DFT results

PBE0-D3(BJ)//ωB97X-D3(BJ) gives the gas-phase ligand-exchange reaction TiF₄ + Si₂H₆ → TiHF₃ + SiH₃SiH₂F (remark: not checked against measurements) an enthalpy barrier at 298 K with respect to the free reactants on the singlet potential energy surface of 104.9 kJ/mol.

HSE06-D3(BJ)//r²SCAN+rVV10 predicts that the reaction Ru(dmbd)(CO)3 → RuC9H10O3(NH2)* (in which the surface's Si-N bond parts, with what it took from the surface in brackets; Ru(dmbd)(CO)3 = tricarbonyl(2,3-dimethylbutadiene)ruthenium) at a full inhibitor layer of acetylacetone (enol) (bound by Hacac + NH2* → C5H7O2* + NH3; 3.4 per nm²), less one molecule per cell, on amorphous Si3N4 with 4.3 NH2 and 4.3 NH per nm² (1.16 nm² cell) (remark: not checked against measurements; its edge-sharing tetrahedra may be unusually reactive; one patch of a glass that a learned potential made; the slab has a lower form) has a saddle-point energy relative to the isolated reactants of 1.10 eV, an activation energy from the adsorbed state of 1.81 eV, a shift of the transition-state energy by the inhibitor, inhibited less uninhibited surface, each at its best site of 0.20 eV and a reaction energy before product desorption, relative to the separated reactants of 0.65 eV.

TASK on r²SCAN+rVV10 geometries predicts that a Pca2_1 Hf₀.₅Zr₀.₅O₂(001) ferroelectric capacitor with Si-terminated WSi₂(001) electrodes under short-circuit boundary conditions (8 cation planes thick, ordered alloy, tetragonal WSi2 strained to fit the film, abrupt single-domain model, polarization counted from cubic fluorite) (remark: the same calculation in r2SCAN+rVV10 missed its lab check; includes any change in the interface's bonding) has a change in electron Schottky barrier height on polarization reversal (P away from minus toward the electrode) of -0.72 eV.

CCSD(T)//ωB97X-D3(BJ) gives electron-attachment-induced PH₃ loss from gas-phase NiCl₂(PH₃) giving NiCl₂⁻ (remark: not checked against measurements) a thermochemical threshold at 0 K of -2.25 eV.

rev-vdW-DF2 predicts that the reaction Hf(N(CH3)2)2(NH)* → Hf(N(CH3)2)(NH)* + N(CH3)2* on Hf/N-terminated HfN(100) (remark: the program warned about an electronic state) has a r(Hf···N) of the scissile bond in the transition structure of 3.47 angstrom, a magnitude of the TS imaginary frequency with the slab atoms held fixed of 79 cm⁻¹, a net Bader charge of the adsorbate at the transition state of -0.92 e and a ΔZPE‡ (forward) of -0.07 eV.

HSE06-D3(BJ)//r²SCAN+rVV10 predicts that the reaction O-AlMe2* + N2H4 → O-AlMe(NHNH2)* + CH4 (co-reactant's ligand exchange; following O-H* + AlMe3 → O-AlMe2* + CH4; the grafted Al is bonded to one O and one OH of the surface) on α-cristobalite SiO₂(101) with 4.9 Q3 silanols (single Si-OH) per nm² (1.63 nm² cell) (remark: r2SCAN+rVV10 missed its lab check on barriers) has an activation barrier relative to the adsorbed state of 0.96 eV, an energy of the transition state above the separated reactants of -0.19 eV and a reverse activation barrier measured from the adsorbed final state of 0.49 eV.

r²SCAN+rVV10 gives the reaction Hf* + 4 F* + 3 SiCl4(g) → HfFCl3(g) + 3 SiFCl3(g) at the added Hf atom (originally bonded to 6 F) on (100) HfF₄ with one additional HfF₄ unit (1.52 nm² cell) (remark: this method missed its lab check on which materials etch) an overall reaction energy per atom removed of 1.05 eV.

harmonic transition-state theory on optB88-vdW//rev-vdW-DF2 predicts that SiBr₃I* decomposition to SiBr₂I* + Br* on the Si termination of C49-TiSi₂(021) in the a < c < b cell setting (remark: the same calculation in rev-vdW-DF2 missed its lab check on barriers; the surface itself rearranges; a bond is so stretched that an adsorbate may be little more than its pieces) has a log10 kb (s⁻¹ per site, unit coverages) at 300 °C of -1.2.

ωB97M-V/SMD//B3LYP-D4 with no outer waters gives [Ni(C₆H₅O₇)(H₂O)₃]− in water (octahedral, triplet, ligand bound by 1 alcohol OH and 2 carboxyl O, protonated at coordinated alcohol O; ligand, in any protonation state: citrate) a HOMO eigenvalue of -9.549 eV, an ε_LUMO (orbital may be diffuse) of 0.666 eV, a continuum solvation energy of -440.1 kJ/mol and a μ (center-of-mass origin) of 22.99 D.

r2SCAN predicts that an In atom (bonded to 6 O; 3.48 Å from the defect) at an O vacancy (charge 0; the missing O was bonded to 2 In and 1 Ga; nearest metals Ga at 1.6 Å, In at 1.7 Å, In at 2.5 Å, In at 3.5 Å and In at 3.5 Å) in InGaZnO₄ quenched into the amorphous state at 270 K ps⁻¹ (remark: not checked against measurements; a learned potential made the glass; with the core hole its sign may differ) has an initial-state chemical shift of the In 1s binding energy from its mean in the defect-free film of -0.24 eV and a change in the atom's initial-state In 1s binding energy on introducing the defect of 0.01 eV.

RPBE//r²SCAN+rVV10 gives the reaction SiH3CH3(g) → SiH3* + CH3* (dissociative adsorption) at two bonded surface atoms (bare Si and bare Si) on hydrogen-passivated silicon (110) surface outside the reaction site (1.25 nm² cell) (remark: r2SCAN+rVV10 missed its lab check on barriers) an activation barrier relative to the adsorbed state of 1.38 eV, an energy of the transition state above the separated reactants of 1.49 eV, a ΔE‡_rev of 2.92 eV and an Ea,overall (largest energy increase from any state to a later one) of 1.49 eV.

scalar-relativistic CCSD(T) gives a free pair of neutral bromine and molybdenum atoms (lowest electronic state found, relative to the separate atoms) (remark: not checked against measurements) an interaction energy at a separation of 1.6 Å of 12.23 eV, an interaction energy at a separation of 1.8 Å of 3.014 eV, an interaction energy at a separation of 2 Å of -1.177 eV and an interaction energy at a separation of 2.2 Å of -2.833 eV.

r2SCAN gives tetragonal (P42/nmc) ZrO2 with Ca on 3.12% of the cation sites and compensating vacancies on 1.56% of the O sites (clamped to the polar phase's (001) plane at -3% biaxial strain, in its own lowest orientation, one quasi-random Zr31CaO63 cell) (remark: not checked against measurements) a calculated energy band gap (counting any defect levels) of 4.30 eV.

r2SCAN predicts that hexagonal TaN (tantalum nitride) (space group P6̄m2) (WC-type structure, under a constant hydrostatic pressure of 4 GPa, in tension along [0001], other stresses relaxed, stress and strain counted from the hydrostatic state) has a Ta-N bond length (most elongated bond of this type) under a tensile strain of 12.5% of 2.319 angstrom and a Ta-N bond length (most elongated bond of this type) under a tensile strain of 15% of 2.343 angstrom.

r²SCAN+rVV10 predicts that butylphosphonic acid adsorbed on clean tungsten (110) surface (1.13 nm² cell) has a shortest O–W distance between the molecule and the surface (O in the molecule, W in the surface) of 2.05 angstrom, a largest O-H bond stretch on adsorption of 4 % and a net molecular charge in the adsorbed state (Bader partitioning) of -0.10 e.

PBE0-D3(BJ)/SMD//B3LYP-D4 with 12 explicit outer waters predicts that the aqueous equilibrium [Pt(OH)5(H2O)]⁻ ⇌ [Pt(OH)6]²⁻ + H⁺ (remark: the same calculation in ωB97M-V/SMD missed its lab check; the method's mean absolute error on like measurements is 2.2 log units) has an acidity constant pK_a at 25 °C of 6.4.

r²SCAN (VASP) gives substitutional Cu on the Ru site at the (111) intrinsic stacking fault in cubic Ru (space group Fm3̄m) a Q_Bader(Cu), site nearest the fault plane of 0.1 e, a closest copper–ruthenium contact at the position nearest the plane of the fault of 2.659 angstrom, a distance of the Cu atom from its nominal position when occupying the site nearest the fault plane of 0.05 angstrom, a Q_Bader(Cu), far from the fault of 0.1 e, a shortest nearest-neighbour distance d(Cu–Ru) at a site remote from the fault of 2.696 angstrom and a distance of the Cu atom from its ideal site in the bulk-like region far from the fault of 0.00 angstrom.

r²SCAN+rVV10//rev-vdW-DF2 gives CO₂ bound to the silicon-terminated (101̄1) face of hexagonal-phase MoSi₂ (remark: the same calculation in rev-vdW-DF2 missed its lab check on binding energies) a harmonic ΔG_ads at 200 °C, 10 Pa of 0.51 eV, a harmonic ΔG_ads at 300 °C, 10 Pa of 0.77 eV and a harmonic ΔG_ads at 400 °C, 10 Pa of 1.02 eV.

ωB97M-V//PBE0-D3(BJ) predicts that the gas-phase reaction Sb(SiMe3)3 + HF → Sb(SiMe3)2F + SiHMe3 (remark: not checked against measurements; the barrier from the reactants' complex may be much higher) has a ΔH‡ (298 K), one step, relative to separated reactants of 189.9 kJ/mol, a ΔG^‡ at 298 K, 1 bar for one step, referenced to isolated reactants of 227 kJ/mol, a ΔG^‡ at 500 K, 1 bar for one step, referenced to isolated reactants of 254 kJ/mol and a ΔG^‡ at 700 K, 1 bar for one step, referenced to isolated reactants of 280 kJ/mol.

ωB97M-V/SMD//B3LYP-D4 predicts that Si-Si scission by HF(aq) (Si model cluster: SiH₂(OH)-SiH(SiH₃)₂) (3 further explicit waters, etchant at 1 mol/L, associative path) (remark: this method missed its lab check) has an electronic energy of the post-reaction complex with respect to the separated reactants of -141.9 kJ/mol.

HISS gives a Si dangling bond (backed by three O) with added OH near the interface of SiO2 on Si0.75Ge0.25(110) strained to Si (4.3 Å into the amorphous SiO2 from interface 2) (remark: one site in one model; the site was built around H, so may be tight; a lower structure may be missing; not checked against measurements) an EB vs. free OH radical, positive if bound, constant charge 0 of 6.08 eV, a binding energy (positive if bound) relative to a free OH radical (Fermi level at the VBM of Si0.75Ge0.25) of 5.30 eV, a binding energy (positive if bound) relative to a free OH radical (Fermi level at mid-gap of Si0.75Ge0.25) of 5.87 eV and a binding energy (positive if bound) relative to a free OH radical (Fermi level at the CBM of Si0.75Ge0.25) of 6.08 eV.

HSE06 gives substitutional Ge on the As site in GaAs (gallium arsenide) (charge -1) an interatomic separation r(Ge-Ga) for the 4 Ga atoms closest to Ge of 2.40 angstrom and a stretching force constant between germanium and each of its 4 nearest gallium atoms of 7.9 eV/Å².

rev-vdW-DF2 predicts that Rh(CH₂CHCH₂)₂ adsorbed on the Al/Rh termination of RhAl(110) has a longest intra-adsorbate C-C bond length of 1.48 angstrom.

rev-vdW-DF2 gives ClF₃/RuAl(110), clean surface (coverage 1.00 per nm², reacted: split into Cl (on Al and Ru), F (on Al and Ru) and 2 × F (on Al), 3 Cl-F bonds opened) a shortest F-Al bond length between adsorbate and surface of 1.76 angstrom.